## zinc blende GaAs, nearest-neighbor Cu_Ga–S_As pair, charge -1, atom: Cu with 1 S at 2.35 Å and 3 As at 2.37 Å, part of the defect
r²SCAN ΔSCF results
remark: such values missed their lab check, which had only other elements; one k-point can split like atoms by about 0.3 eV
Cu 2p XPS chemical shift vs. Cu on the Ga site (q = -2): 0.27 eV
initial-state term of ΔEB(Cu 2p) (reference: Cu on the Ga site, defect charge -2): 0.12 eV
Cu 2p XPS shift due to final-state effects (referenced to copper substituting for gallium in the -2 charge state): 0.15 eV

## Cu2O (copper oxide) (Pn-3m), nearest-neighbor Cl_O–Na_Cu pair, charge +1, atom: Cu with 2 O at 1.98 to 1.99 Å and 4 Cu at 2.38 to 2.58 Å, 2.6 Å from the defect
r²SCAN ΔSCF results
remark: such values missed their lab check, which had only other elements
Cu 2p binding energy shift with respect to the pristine bulk: 0.27 eV
Cu 2p initial-state CLS vs. defect-free bulk: -0.17 eV
final-state term of the Cu 2p CLS (referenced to the defect-free bulk): 0.44 eV